BCuIr [Fdd2] by DFT (r2SCAN) (remark: metallic, and in good metals electrons carry most of the heat) -> bulk over shear modulus 2.81, longitudinal sound speed 4.86 km/s, transverse sound speed 2.39 km/s, mean sound speed 2.68 km/s, Debye temperature 351 K, minimum lattice thermal conductivity 1.0 W/(m K)
AuTh₂ [I4/mcm] by DFT (r2SCAN) (remark: metallic, and in good metals electrons carry most of the heat) -> bulk over shear modulus 3.43, longitudinal sound speed 2.98 km/s, transverse sound speed 1.37 km/s, mean sound speed 1.54 km/s, Debye temperature 151 K, minimum lattice thermal conductivity 0.35 W/(m K)